Computed values

Compound  Symmetry  Case  Method  Result  expt.
GaN  P42/mnm  at 4 GPa  TASK  calculated Eg^dir 3.171 eV  GaN (P63mc) at ambient pressure: band gap = 3.39 eV (300 K)
Pb₂CdSn₂S₅  R3̄m  (0001) plane strained biaxially by +0.75%  r2SCANh  calculated Eg^dir 0.793 eV; strain energy Es 0.799 meV/atom; average in-plane normal stress (+ tensile, − compressive) 0.696 GPa  -
Li₂AlRhO₄  P2/m  -  DD-r2SCANH  calculated Eg^dir 4.486 eV  -
YSc₃In₂N₆  P3m1  +4.5% (101̄0) biaxial strain, out-of-plane dimension fixed  HISS  calculated Eg^dir 2.472 eV; strain energy Es 71.57 meV/atom; average in-plane normal stress (+ tensile, − compressive) 19.04 GPa  -
Na2PtI6  R-3  +3% uniaxial strain along [11-20], other dimensions held  HSEsol  calculated Eg^dir 2.003 eV  -
BaBi₂O₄  R3̄m  -  HSE06  calculated Eg^dir 3.073 eV  -
NaInZrF6  P312  -  PBEsol  calculated Eg^dir 4.291 eV  -
BiGaSb₂S₆  R3m  -  HSE06+D3(BJ)  calculated Eg^dir 0.898 eV; hole effective mass mh* harmonically averaged over directions 0.497 mₑ  -